Simulation summary

At the HSE06 hybrid DFT level, the (Ge$_{\mathrm{C}}$–V$_{\mathrm{C}}$) defect complex in diamond (C) (charge 0, spin 1, about D3d symmetry, nucleus: C with 4 C at 1.53 to 1.55 Å, 2.44 Å from the atom with the most spin, mean of 12 alike) shows an isotropic HFCC for ¹³C of 4.70 MHz, an anisotropic ¹³C HFC A$_{aniso}$ (A∥ = A$_{iso}$ + 2A_aniso) of 1.29 MHz, an integrated spin magnetization in the atom's Voronoi volume of 0.017 electrons, a s-projected spin magnetization within the atom's PAW sphere of 0.002 electrons and a N$_{p}$↑ − N$_{p}$↓ in the atom's PAW sphere of 0.012 electrons.

According to PBEsol on HSE06 geometries, beryllium incorporated on the silicon sublattice complexed with vanadium incorporated on the silicon sublattice in 4H-SiC (P6$_{3}$mc) (4H polytype, charge 0, spin 1/2, on the hexagonal site of Si and the quasi-cubic site of Si, about C1 symmetry, nucleus: C with 1 Be at 1.82 Å and 3 Si at 1.85 to 1.87 Å, 3.19 Å from the atom with the most spin) has an isotropic HFCC for ¹³C of 11.2 MHz, an anisotropic ¹³C HFC A$_{aniso}$ (A∥ = A$_{iso}$ + 2A_aniso) of 8.93 MHz and an integrated spin magnetization in the atom's Voronoi volume of 0.085 electrons.